DFT results

## GaAs, Se-for-As substitution (Se_As), charge +1, atom: As with 4 Ga at 2.43 to 2.47 Å, 4.0 Å from the defect
r²SCAN results
Bader charge of As (ground state): -0.66 e
change in the Bader charge of As (from the perfect crystal): 0.01 e